According to PBEsol, Ag4Au4Ge (I4/mmm) has a second-order elastic constant C44 of 39.84 GPa, a Poisson's ratio (Voigt–Reuss–Hill average) of 0.407, a vL (polycrystal) of 3.476 km/s, a polycrystalline transverse sound velocity of 1.373 km/s and a θD^el of 180.8 K.
According to r2SCAN, V3W2Al (P4/mmm) has an a-axis length of 3.124 Å, a c-axis length of 8.861 Å, a mass density of 10.52 g/cm³ and an average nearest-neighbor distance of 2.633 Å.
At the r2SCAN level, HfTaIn4 (P4/mmm) (-1% equibiaxial strain in (001)) shows an average DOS within approximately ±0.2 eV of the Fermi level of 0.401 states/eV per atom, an E_strained − E_unstrained of 2.549 meV per atom and an avg. in-plane stress (+ = tension) of -1.970 GPa.
At the PET-OMat-S+D3(BJ) (machine-learned potential) level, Cs4BeAs2 (R-3m) shows a volume per atom of 42.1 A^3/atom.